Simulation summary

We ran r²SCAN on a Ga atom (bonded to 6 O; to 5 O without the defect; 2.70 Å from the defect) at interstitial H (charge -1; as a hydroxyl; nearest metals Ga at 2.4 Å, Ga at 2.5 Å, Ga at 2.7 Å, Ga at 3.3 Å and Ga at 3.3 Å) in Ga₂O₃ in the amorphous phase (remark: not checked against measurements; a learned potential made the glass; metals trap two of the electrons; includes a lasting rearrangement of the glass; without the cell's charged background, about 0.2 eV higher per unit of positive charge; with the core hole its sign may differ) and found that its Ga 1s binding energy shift in the initial-state approximation, relative to the Ga mean in the pristine film is -0.22 eV and its initial-state Ga 1s core-level binding energy shift relative to the same atom in the defect-free structure is -0.44 eV.

When a Ga atom (bonded to 4 O; 2.99 Å from the defect) at interstitial H (charge +1; as a hydroxyl; nearest metals Ga at 2.4 Å, Zn at 2.5 Å, Ga at 3.0 Å, Ga at 3.1 Å and Ga at 3.2 Å) in amorphous Ga-Zn oxide (Ga:Zn = 5:1) is calculated with r²SCAN (remark: not checked against measurements; a learned potential made the glass; without the cell's charged background, about 0.2 eV higher per unit of positive charge; with the core hole its sign may differ), the Ga 1s binding energy shift in the initial-state approximation, relative to the Ga mean in the pristine film is 0.41 eV and the initial-state Ga 1s core-level binding energy shift relative to the same atom in the defect-free structure is 0.16 eV.

We ran r²SCAN on a Ga atom (bonded to 5 O; 4.00 Å from the defect) at an O vacancy holding one H (charge +1; as H on metal; the missing O was bonded to 3 Ga; nearest metals Ga at 1.6 Å, Ga at 2.7 Å, Ga at 3.2 Å, Ga at 3.4 Å and Zn at 3.4 Å) in amorphous gallium zinc oxide with an atomic Ga:Zn ratio of 2:1 (remark: not checked against measurements; a learned potential made the glass; without the cell's charged background, about 0.2 eV higher per unit of positive charge; with the core hole its sign may differ) and found that its Ga 1s binding energy shift in the initial-state approximation, relative to the Ga mean in the pristine film is -0.28 eV and its initial-state Ga 1s core-level binding energy shift relative to the same atom in the defect-free structure is 0.09 eV.

We ran r²SCAN on a Ga atom (bonded to 5 O; 3.83 Å from the defect) (the higher in shift of 2 such) at interstitial H (charge -1; as H on metal; nearest metals Ga at 1.8 Å, In at 1.9 Å, Ga at 2.5 Å, Ga at 2.9 Å and Ga at 3.1 Å) in amorphous indium gallium oxide with an atomic In:Ga ratio of 2:1 (remark: not checked against measurements; a learned potential made the glass; usually not the lowest form at this charge; without the cell's charged background, about 0.2 eV higher per unit of positive charge; with the core hole its sign may differ) and found that its Ga 1s binding energy shift in the initial-state approximation, relative to the Ga mean in the pristine film is 0.11 eV and its initial-state Ga 1s core-level binding energy shift relative to the same atom in the defect-free structure is 0.01 eV.

When a Ga atom (bonded to 6 O; 2.67 Å from the defect) at interstitial H (charge +1; as a hydroxyl; nearest metals Ga at 2.5 Å, In at 2.6 Å, Ga at 2.6 Å, In at 2.6 Å and Ga at 2.7 Å) in amorphous indium gallium oxide with an atomic In:Ga ratio of 1:5 is calculated with r²SCAN (remark: not checked against measurements; a learned potential made the glass; without the cell's charged background, about 0.2 eV higher per unit of positive charge; with the core hole its sign may differ), the Ga 1s binding energy shift in the initial-state approximation, relative to the Ga mean in the pristine film is -0.31 eV and the initial-state Ga 1s core-level binding energy shift relative to the same atom in the defect-free structure is 0.37 eV.

When a Ga atom (bonded to 4 O; 2.52 Å from the defect) at an O vacancy (charge +2; the missing O was bonded to 1 In and 2 Ga; nearest metals In at 2.0 Å, Ga at 2.3 Å, Ga at 2.5 Å, Ga at 3.5 Å and Ga at 3.7 Å) in a-InGaZnO (In:Ga:Zn = 2:3:1) is calculated with r²SCAN (remark: not checked against measurements; a learned potential made the glass; includes a lasting rearrangement of the glass; without the cell's charged background, about 0.2 eV higher per unit of positive charge; with the core hole its sign may differ), the Ga 1s binding energy shift in the initial-state approximation, relative to the Ga mean in the pristine film is 0.59 eV and the initial-state Ga 1s core-level binding energy shift relative to the same atom in the defect-free structure is 0.15 eV.

When a Ga atom (bonded to 4 O; 3.23 Å from the defect) at an O vacancy holding one H (charge +1; as H on metal; the missing O was bonded to 1 In, 1 Ga and 1 Zn; nearest metals Ga at 1.7 Å, In at 2.0 Å, Zn at 3.2 Å, Ga at 3.2 Å and In at 3.7 Å) in a-InGaZnO (In:Ga:Zn = 3:2:1) is calculated with r²SCAN (remark: not checked against measurements; a learned potential made the glass; includes a lasting rearrangement of the glass; without the cell's charged background, about 0.2 eV higher per unit of positive charge; with the core hole its sign may differ), the Ga 1s binding energy shift in the initial-state approximation, relative to the Ga mean in the pristine film is -0.55 eV and the initial-state Ga 1s core-level binding energy shift relative to the same atom in the defect-free structure is -0.42 eV.

We ran r²SCAN on a Ga atom (bonded to 4 O; 3.49 Å from the defect) at interstitial H (charge -1; as a hydroxyl; nearest metals Ga at 2.5 Å, Ga at 2.6 Å, In at 2.6 Å, Ga at 2.8 Å and In at 2.8 Å) in amorphous indium gallium oxide with an atomic In:Ga ratio of 1:2 (remark: not checked against measurements; a learned potential made the glass; metals trap two of the electrons, and in HSE06 such forms are almost never as stable as charge +1; includes a lasting rearrangement of the glass; without the cell's charged background, about 0.2 eV higher per unit of positive charge; with the core hole its sign may differ) and found that its Ga 1s binding energy shift in the initial-state approximation, relative to the Ga mean in the pristine film is 0.12 eV and its initial-state Ga 1s core-level binding energy shift relative to the same atom in the defect-free structure is -0.08 eV.

We ran r²SCAN on a Ga atom (neighbours O at 1.83, 1.89 and 1.91 Å; H at 1.55 Å; nearest metal Zn at 3.12 Å; 1.55 Å from the defect) at an O vacancy with one H 2.5 Å away (charge +1; as H on metal; the missing O was bonded to 3 Ga; the metals nearest to the vacant site are Ga at 1.8 Å, Ga at 2.2 Å, Ga at 2.3 Å, Zn at 2.8 Å and Ga at 3.1 Å) in a-InGaZnO (In:Ga:Zn = 1:4:1) (remark: not checked against measurements; a learned potential made the glass; without the cell's charged background, about 0.2 eV higher per unit of positive charge; with the core hole its sign may differ) and found that its Ga 1s binding energy shift in the initial-state approximation, relative to the Ga mean in the pristine film is -0.16 eV and its initial-state Ga 1s core-level binding energy shift relative to the same atom in the defect-free structure is -0.43 eV.

When a Ga atom (bonded to 5 O; to 6 O without the defect; 3.87 Å from the defect) at an O vacancy with one H 2.7 Å away (charge -1; as H on metal; the missing O was bonded to 1 Ga and 2 Zn; the metals nearest to the vacant site are Ga at 1.4 Å, Zn at 1.8 Å, Ga at 2.9 Å, Zn at 3.4 Å and Ga at 3.7 Å) in a-InGaZnO₄ at a low density of 5.53 g/cm³ is calculated with r²SCAN (remark: not checked against measurements; a learned potential made the glass; metals trap two of the electrons, and in HSE06 such forms are almost never as stable as charge +1; without the cell's charged background, about 0.2 eV higher per unit of positive charge; with the core hole its sign may differ), the Ga 1s binding energy shift in the initial-state approximation, relative to the Ga mean in the pristine film is -0.09 eV and the initial-state Ga 1s core-level binding energy shift relative to the same atom in the defect-free structure is -0.13 eV.

We ran r²SCAN on a Ga atom (neighbours O at 1.83, 1.84 and 1.90 Å; H at 1.61 Å; nearest metal Zn at 2.99 Å; 1.61 Å from the defect) at an O vacancy holding one H (charge +1; as H on metal; the missing O was bonded to 2 Ga and 2 Zn; nearest metals Zn at 1.8 Å, Ga at 1.9 Å, Ga at 2.4 Å, Zn at 2.4 Å and Ga at 3.5 Å) in a-InGaZnO (In:Ga:Zn = 1:3:6) (remark: not checked against measurements; a learned potential made the glass; without the cell's charged background, about 0.2 eV higher per unit of positive charge; with the core hole its sign may differ) and found that its Ga 1s binding energy shift in the initial-state approximation, relative to the Ga mean in the pristine film is 0.72 eV and its initial-state Ga 1s core-level binding energy shift relative to the same atom in the defect-free structure is 0.21 eV.

When a Ga atom (neighbours O at 1.84, 1.85 and 1.87 Å; H at 1.62 Å; nearest metal Zn at 2.95 Å; 1.62 Å from the defect) at an O vacancy holding two H (charge 0; as two H on metals; the missing O was bonded to 2 Ga and 1 Zn; nearest metals Ga at 1.8 Å, Zn at 2.0 Å, Ga at 2.8 Å, Zn at 3.2 Å and Zn at 3.3 Å) in amorphous gallium zinc oxide with an atomic Ga:Zn ratio of 1:5 is calculated with r²SCAN (remark: not checked against measurements; a learned potential made the glass; includes a lasting rearrangement of the glass; with the core hole its sign may differ), the Ga 1s binding energy shift in the initial-state approximation, relative to the Ga mean in the pristine film is 0.58 eV and the initial-state Ga 1s core-level binding energy shift relative to the same atom in the defect-free structure is 0.41 eV.